Compound, Symmetry, Method, Result
Cu2InSe2S, Cc, r2SCAN, mean Cu Bader volume 14.4 Å³; mean In Bader volume 20.1 Å³; mean Se Bader volume 28.8 Å³; mean S Bader volume 24.6 Å³
VMnGa, P63/mmc, r2SCAN, density of states at the Fermi level 0.57 per eV per atom